Simulation summary

Compound  Symmetry  Case  Functional  Remark  Result
TiSi2  Fddd  Mg on Ti's site  r²SCAN  -  Bader charge of Mg 1.62 e; magnetic moment of Mg 0.0 μB; relaxation volume 6.0 Å³; shortest Mg-Si distance 2.64 Å; shortest Mg-Ti distance 3.20 Å
additional magnesium atom in the amorphous Ta₅₀Si₂₀N₃₀ matrix  -  initial guess: largest voids, structure relaxed, mean across sites  r²SCAN  a learned potential made the glass  Bader charge of Mg (at rest) 1.62 e; Bader volume of Mg (at rest) 5.0 Å³; magnetic moment of Mg (at rest) 0.0 μB; distance from Mg to its nearest atom (at rest) 2.09 Å
ZnTe  F4̄3m, no. 216  Mg substituting for Zn at an intrinsic stacking fault (ISF) on (111), charge state 0  r²SCAN  -  Bader charge of Mg (on the site nearest the fault plane) 1.60 e; distance from Mg to its nearest atom (on the site nearest the fault plane) 2.761 Å; Bader charge of Mg (far from the fault) 1.60 e; distance from Mg to its nearest atom (far from the fault) 2.756 Å; relaxation volume (far from the fault) 10.0 Å³
MgO(100) (clean surface)  -  surface Mg atom (bonded to 5 O, and to Cl of the adsorbate; 0.2 Å above the adsorbate-free surface's top heavy atom) beside reacted HCl (split into Cl (on Mg) and H (on O)), surface coverage 0.71 nm⁻²  r²SCAN on r²SCAN+rVV10 geometries  other products may be lower  Bader charge of Mg (ground state) 1.68 e; Bader charge of Mg (with the core hole, counting its charge) 2.25 e
bare Mo(110)  -  Mg atom (bonded to 2 C, and to 4 Mo of the surface) of intact adsorbed MgCp2, coverage 0.89 per nm²  r²SCAN on r²SCAN+rVV10 geometries  partly dissociated, with a bond stretched by over 18%  Bader charge of Mg (ground state) 1.52 e; Bader charge of Mg (with the core hole, counting its charge) 1.15 e; adsorbate's gain of Bader electrons with the core hole (which overstates the charge transfer) 1.36
ordered Hf₀.₅Zr₀.₅O₂  Pc, no. 7  N_O-Mg_Hf, polar orthorhombic phase, Hf and Zr in alternate (001) planes, charge +3, on the O site with 2 Hf at 2.04 to 2.13 Å and 1 Zr at 2.17 Å, atom: Mg with 6 O at 1.90 to 2.24 Å and 1 N at 2.44 Å, part of the defect  r²SCAN  -  Bader charge of Mg (ground state) 1.67 e
InGaZnO₄  P2/m, no. 10  Oᵢ-Mg_Zn, Ga and Zn ordered in rows, charge -2, atom: Mg with 6 O at 2.00 to 2.22 Å, part of the defect  r²SCAN  -  Bader charge of Mg (ground state) 1.69 e
one Mg atom on free-standing monolayer GaSe with one Se vacancy in the upper face  -  where it lands from above  r²SCAN+rVV10  -  Bader charge of Mg 1.36 e; Hirshfeld moment of Mg 0.00 μB; net spin moment 0 μB; shortest Mg-Ga distance 2.57 Å; shortest Mg-Se distance 2.72 Å